| Crystal | Space group | System | Method | Remark | Result |
|---|---|---|---|---|---|
| gaseous Mo(CH3N(CH3)NH)Cl3 | - | - | ωB97X-D3(BJ) | - | dipole moment μ 7.32 D |
| diboron trioxide-I | - | - | rev-vdW-DF2 | has imaginary modes | closest B–B separation 2.511 Å; minimum B-O distance 1.372 Å; closest O–O separation 2.336 Å |
| cubic gallium monoarsenide | F-43m | Mg substituting for Ga at an intrinsic stacking fault (ISF) on (111), q = -1 | r²SCAN (VASP) | - | Q<sub>Bader</sub>(Mg), site nearest the fault plane 1.5 e; minimum Mg–As separation for the site nearest the fault plane 2.545 Å; distance of the Mg atom from its nominal position when occupying the site nearest the fault plane 0.01 Å; Bader charge of Mg far from the fault 1.5 e; distance from Mg to its nearest As neighbor in the bulk-like region far from the fault 2.533 Å; Mg off-site displacement (far from the fault plane) 0.00 Å |
| the gas-phase reaction NiCl2 → NiCl + Cl | - | - | r²SCAN+rVV10//PBE0-D3(BJ) | - | enthalpy of reaction at 298 K 412.8 kJ/mol |
| S at the Σ3(110) twist GB in bcc Mo | - | replacing Mo, 4.75 solute atoms per nm² | r2SCAN | the solute changed the boundary's structure | minimum S-Mo distance 2.45 Å; shortest sulfur-sulfur distance 2.73 Å; Bader charge on the sulfur solute -0.95 e; grain boundary expansion relative to the clean boundary, measured along the boundary normal -0.14 Å |
| NbCl<sub>5</sub> adsorbed on the clean C54 TiSi<sub>2</sub>(001) surface | - | coverage 0.64 × 10¹⁴ cm⁻², molecular state | optB88-vdW | the thin slab distorts; the surface is metastable, as it has a lower form | d<sub>min</sub>(Cl_ads-Ti_surf) 2.38 Å |
| fluorinated (010)-oriented beta-phase Ga<sub>2</sub>O<sub>3</sub>, fluorine areal density 11.6×10¹⁴ cm⁻² | - | reaction Ga* + 3 F* + Hhfac(g) → Ga vacancy + GaF2(hfac)(g) + HF(g) at a top Ga atom (originally bonded to 3 F and 2 O), periodic surface cell, 1.37 nm² in area | r²SCAN+rVV10 | this method missed its lab check on which materials etch; the surface is metastable, as it has a lower form | total reaction energy per atom removed 4.12 eV |
| freestanding (010)-oriented monoclinic ZrO<sub>2</sub> (P21/c) thin film with a thickness of 6 cation layers | - | NH<sub>3</sub> coverage of 1 per 27 Å² on each side | LDA on r²SCAN+rVV10 geometries | not checked against measurements | surface formation energy (mean of both faces, relative to the crystal and free NH3 at 0 K) 0.88 J/m2; energy with respect to the bulk monoclinic (P21/c) phase and isolated NH<sub>3</sub> at 0 K 243.8 meV per cation; average adsorption energy E<sub>ads</sub> per NH<sub>3</sub> molecule, referenced to the clean slab (negative if favourable) -1.180 eV |
| alpha-quartz silicon(IV) oxide | P3<sub>2</sub>21 | defect pair of a Mg dopant on a Si site and a Sn dopant on a Si site, total spin moment of 2 μB in the +2 charge state and 1 μB in the +1 charge state, with a metastable structure in the +1 charge state | r2SCAN | it has rearranged away from the named sites; the same atoms are lower as another defect; one charge would lose its carrier to a band; such barriers missed their lab check, and real ones can be far lower | classical barrier for hole capture at charge state +1 (configuration-coordinate diagram) 0.50 eV |
| niobium tin carbide MAX phase | P6<sub>3</sub>/mmc | r2SCAN-relaxed structure | PBEsol + Boltzmann transport with a constant mean free path | the same calculation in r2SCAN missed its lab check; a component's sign depends on the scattering that is assumed | ordinary R<sub>H</sub> at 295 K (H ∥ a, low-field limit, negative if electron-like) -3.08 ×10⁻¹⁰ m³/C; ordinary weak-field Hall coefficient at 295 K with the field along the c axis (negative for electron-like carriers) 0.703 ×10⁻¹⁰ m³/C; orientationally averaged weak-field ordinary Hall coefficient at 295 K -1.82 ×10⁻¹⁰ m³/C |
| freestanding (-101)-oriented monoclinic Hf<sub>0.5</sub>Zr<sub>0.5</sub>O<sub>2</sub> (P21/c) thin film with a thickness of 8 cation layers | - | Hf and Zr ordered on alternate planes, bare slab biaxially strained by -1.5% | one-shot HSE06 on r²SCAN+rVV10 orbitals and geometries | this method missed its lab check; the k-mesh can miss a band edge | ionization energy from the bulk VBM averaged over both surfaces 7.54 eV |
| HfO<sub>2</sub>/SiO<sub>2</sub> on strained Si<sub>0.75</sub>Ge<sub>0.25</sub>(001) lattice-matched in plane to Si | - | O atom (bonded to 2 Si at 1.63 Å with an angle of 134°; 2.9 Å into the amorphous SiO2 from the Si0.75Ge0.25/SiO2 interface at the channel's upper face) in a stack | HSE06 | one small model of the interface; the alloy is an ordered stand-in | ground-state IAO charge of O -0.92 e |